- Ru [P6$_3$/mmc, no. 194], vacancy-mediated jump of one Ti solute atom into an adjacent vacant Ru site, jump distance 2.64 Å, fractional displacement (0.33, 0.67, 0.5): r2SCAN (remark: not checked against measurements) energy barrier 0.70 eV
- O-site N dopant in low-density a-InGaZnO$_4$ (5.24 g/cc), site average, E$_F$ at the conduction-band edge, referenced to ½N$_2$ and ½O$_2$: r2SCAN (remark: a learned potential made the glass; not checked against measurements, and a related check on crystals missed; a single hole may be bound too weakly) formation energy (charge 0) 4.49 eV